DFT results

We ran DFT-r2SCAN on Mg2Pb (Pnma) and found that its computed energy gap is 0.00 eV.
When MnTe (manganese telluride) (P2_1/m, monoclinic) is calculated with r2SCAN+rVV10, the computed energy gap is 0.71 eV. Experimentally, MnTe (NiAs type, P63/mmc) has an optical gap of 1.3 eV (approximate value).